Computed values

Compound & Space group & System & Functional & Remark & Result \\
\hline
orthorhombic Mg₂SeS & Fmm2 & - & PET-MAD-S 1.6 (machine-learned potential) & - & elastic Debye temperature θ_D 205.2 K \\
monoclinic Ge₃SiC & Cm & N on the C site (next to 3 Ge and 1 Si), 1/6 substitution & DFT-HSE06 & - & substitution energy 0.02 eV \\
rhombohedral Sn₂Ni₂Cu₃Ag(112̄0) & R3̄m & 4.3 Å thick layer & DFT-r2SCAN & - & mean nearest-neighbour distance 2.519 Å; separation of the film's two opposite outermost atomic planes 2.736 Å; smallest interatomic separation 2.442 Å \\
rhombohedral Zn₃CdS₄(112̄0) & R3m & 9.6 Å thick layer & DFT-HSE06 & - & mean nearest-neighbour distance 2.328 Å; separation of the film's two opposite outermost atomic planes 8.601 Å; smallest interatomic separation 2.245 Å \\
InSb-IV & Cmcm & Sn on the Sb site (6-fold site), 1/12 substitution & DFT (LDA) & doubtful & density of states within about 0.4 eV of the Fermi energy 0.387 states/eV per atom \\
orthorhombic Al₄PtCa(110) & Cmcm & 8.1 Å thick layer & MS0 & doubtful: it includes the strain energy of another functional's geometry & surface energy γ 1.32 J m⁻² \\
monoclinic Sn₃K₂Te₅(100) & C2/m & 6.8 Å thick layer & DFT-r2SCAN & - & electron affinity 3.34 eV \\
rhombohedral GaCr₂C & R3̄m & neutral Ga vacancy, 28-site supercell, all Δμ = 0 relative to the elemental phases & MACE-MPA-0 (machine-learned potential) & - & ΔE_f 1.83 eV \\
rhombohedral Zn₃Mg₂Se₂Te₃ & R3m & - & EV93 & - & direction-averaged hole mass m_h (harmonic mean) 0.372 m_0 \\
monoclinic Zn₄STeSe₂ & Pm & - & LC-ωPBE & - & strong optical absorption onset E_onset at 10 μm⁻¹ 7.417 eV; optical reflectance for 589 nm light 12.20 %; refractive index at 589 nm 2.074; extinction coefficient at 589 nm 0.000; refractive index at 193 nm 2.441; extinction coefficient at 193 nm 0.000 \\
monoclinic SnIn₂Ag₈(100) & C2/m & 14.3 Å thick layer & PET-MAD-S 1.6 (machine-learned potential) & - & surface energy γ 0.88 J m⁻² \\
Ba2NiCu & R3m & - & HISS & - & density of states within about 0.2 eV of the Fermi energy 0.808 states/eV per atom; Fermi-surface average of v_F 3.779 10⁵ m/s \\